Calculated properties

Compound  Space group  System  Functional  Remark  Result
Sc2TiB4O  R-3m  spin-orbit: if heavy  phonons alone in r2SCAN, at 300 K  -  electron-phonon resistivity ρe-ph at T = 300 K 18.21 uOhm cm; electron mean free path λ at 300 K (r2SCAN, with any SOC correction) 12.5 nm
VS  P63/mmc  temperature: 300  Boltzmann equation in r2SCAN  without scattering by spins  average lattice thermal conductivity at 300 K (r2SCAN) 23.0 W m-1 K-1; lowest principal lattice thermal conductivity at 300 K from the phonon Boltzmann equation with r2SCAN force constants 21.10 W m-1 K-1; lattice thermal conductivity anisotropy ratio κ_max/κ_min at 300 K (BTE, r2SCAN) 1.26
monoclinic Ir2W5B14  P2_1/m  -  r2SCAN meta-GGA  -  modulus of elasticity in shear 256 GPa; elastic modulus (E) 607 GPa
tetragonal W4UC4  I4/m  (121) surface  r2SCAN meta-GGA  -  work function 4.48 eV
cubic Hg3Ca3Sb4  I-43d  temperature: 300, bands: hse06, doping: 19  Boltzmann transport with scattering in proportion to the density of states (r2SCAN's bands fitted to HSE06's, with spin-orbit coupling)  -  Seebeck coefficient at 300 K and an electron concentration of 10¹⁹ cm⁻³ (scattering rate proportional to the DOS) -166 μV/K; p-type Seebeck coefficient S (10¹⁹ cm⁻³, 300 K, DOS-proportional scattering) 265 μV/K
orthorhombic GaMgSbSe  Pmm2  -  HSE06 hybrid DFT  -  calculated smallest valence-to-conduction band separation at the same k-point 1.13 eV
orthorhombic Bi2SnNa3  Cmcm  -  r2SCAN+rVV10  -  modulus of elasticity in shear 17 GPa; elastic modulus (E) 44 GPa
tetragonal Ti3PtO8  P-42_1m  -  r2SCAN+U  -  formation energy per atom -2.57 eV/atom